First-principles data

Within SCAN, Sn3Si5 in Cm is found to have a density of states N(E) averaged over approximately E_F ± 0.4 eV of 0.159 states/eV per atom.
Within PBE0@PBE, monoclinic GeSiO₄ (010) in #7 (14.1 Å film) is found to have a calculated electronic band gap of 5.7 eV.
fcc calcium (110) in #225 (11.7 Å film) was studied in PBEsol (remark: doubtful: it includes the strain energy of another functional's geometry), where its surface energy per unit area equals 0.6 J m⁻².
Within PBE+D3(BJ), a sheet of In2SeS in P63mc (1 layer) is found to have a cleavage energy E_cl of 0.3 J m⁻².